Q: What does DFT (r2SCAN) give for the 119Sn Mössbauer spectrum of FePd9Sn2 (P4/mmm)?
A: The Sn isomer shift δ (vs. CaSnO₃ or SnO₂) is 1.66 mm/s, the quadrupole splitting (QS) at the Sn site is 0.02 mm/s, the zz component of the Sn electric-field-gradient tensor in its principal axis system is -0.192 ×10²¹ V/m² and the ηQ(Sn) is 0.00.

Q: What does r2SCAN+rVV10 give for C11H10N4O3 (P-1)?
A: The electron DOS mass mde is 8.0 m₀, the effective DOS Nc (T = 300 K) is 5.7e+20 per cm³, the energy separation to the next conduction band is 0.07 eV, the effective mass of a hole (m*h) is 8.3 m₀, the valence band DOS mass is 12 m₀ and the effective density of states in the valence band at 300 K is 1.1e+21 per cm³.

Q: What does DFT (r2SCAN) give for zirconium iron iridium silicide (Zr₂FeIr₃Si₄) (P4̄m2)?
A: The average QTAIM atomic volume of Zr is 14.1 Å^3, the average QTAIM atomic volume of Fe is 12.4 Å^3, the average QTAIM atomic volume of Ir is 24.6 Å^3 and the average QTAIM atomic volume of Si is 10.0 Å^3.

Q: What does DFT (r2SCAN) give for mercury iridium fluoride (HgIrF₆) (R3̄)?
A: The Curie–Weiss temperature is -2.3 K.

Task: estimate the DFT (r2SCAN) result for Ti₃CAsN (P3̄m1).
Answer: bulk modulus K 210 GPa

Q: What does DFT (r2SCAN) give for LiRh2Si (Fm-3m)?
A: The Rh 4d orbital occupancy per atom is 8.5, the rhodium 4d band centre (filled states only, Fermi level at zero) is -2.70 eV, the Si 3p orbital occupancy per atom is 2.8 and the silicon 3p band centre (filled states only, Fermi level at zero) is -4.28 eV.

Task: estimate the DFT (r2SCAN) result for the La-Ni-Pd compound LaNiPd (P6̄m2).
Answer: optical dielectric constant (real part, 633 nm) 1.2 and imaginary dielectric function ε2(633 nm) 25

Q: What does DFT (r2SCAN) give for samarium palladium arsenide (SmPdAs) (P6₃mc)?
A: The average Bader charge of Sm is 1.69 e, the average Bader charge of Pd is -0.72 e and the average Bader charge of As is -0.97 e.